Simulation summary

Q: What does DFT-r2SCAN give for the random-alloy phase of TixCe1−xO2 (x = 0.925) (Pbca, orthorhombic)?
A: The volume is 11 Å³ per atom.

Task: estimate the DFT-r2SCAN result for AlCrTaO6 (P42nm, tetragonal).
Answer: site moments (Cr) 1.73 μB